DFT results

Compound  System  Functional  Remark  IR intensity per cell from the dynamic dipole normal to the surface [km/mol]
α-cristobalite SiO2(101) with a single-silanol density of 4.9 nm⁻²  band of the bend of OH bonded to Hf and Si (one mode per cell) at the reacting site before the step O-HfCl3* + H2Se → O-HfCl2(SeH)* + HCl (earlier: HfCl4 binds at O-H and loses Cl as HCl), simulation cell of 1.6 nm²  HSE06-D3(BJ)  not checked against measurements  120
bare p(2x2) Si(100) slab with buckled Si–Si dimers  band of the antisymmetric N-C stretch of CH3 bonded to N (one mode per cell) at the reacting site after the step SiMe3(NMe2) → SiMe3* + NMe2*, simulation cell of 1.2 nm²  r²SCAN+rVV10  not checked against measurements; the product may have lower forms  1.5
β-Si3N4(0001) (NH2: 6.0 nm⁻², NH: 6.0 nm⁻²)  band of the antisymmetric Si-N stretch of N bonded to Hf and three Si (mixed with the Si-N stretch of NH bonded to Hf and Si; the lower in wavenumber of 2 such; one mode per cell) at the reacting site after the step N-Hf(NH2)(NMe2)2* + NH3 → N-Hf(NH2)2(NMe2)* + HNMe2 (earlier: Hf(NMe2)4 binds at N-H and loses NMe2 as HNMe2, then NH3 replaces the grafted group's NMe2 with NH2, releasing HNMe2), simulation cell of 1.5 nm²  r²SCAN+rVV10  not checked against measurements; the product may have lower forms  26